{"compound": "InAl3P4", "space_group": "P-43m", "system": "interstitial Cr, an ordered alloy", "method": "r2SCAN meta-GGA", "Q_Bader(Cr), q = +2 [e]": 0.93, "Q_Bader(Cr), q = +1 [e]": 0.77, "Q_Bader(Cr), q = 0 [e]": 0.70}